With r2SCAN+rVV10, we obtain for one H2S molecule on free-standing monolayer h-BN with a ten-atom hole (two fused rings) whose 8 rim atoms each carry one H (the relaxed defect's two sides differ, and one is called the upper, at the transition state for passing through) a calculated HOMO–LUMO gap at the Γ point in a periodic sheet of 94 atoms of 4.73 eV.